Calculated properties

Q: What does PBEsol+DMFT give for Y<sub>2</sub>FeZnO<sub>6</sub> in R-3 (on the lattice of La2FeZnO6)?
A: The computed E<sub>g</sub> is 0.41 eV.